Simulation summary

When the band of the torsion of OH bonded to Si (one mode per cell) at the reacting site before the step O-H* + SiMe3(OEt) → O-SiMe2(OEt)* + CH4 on a-SiO2 with 4.1 surface OH sites per nm² (1.5 nm² cell) is calculated with r2SCAN+rVV10 (remark: not checked against measurements; one small patch, and a learned potential made the glass; less sure, as it couples to atoms that were held), the absolute IR intensity A per cell (E-field perpendicular to the surface) is 22 km/mol.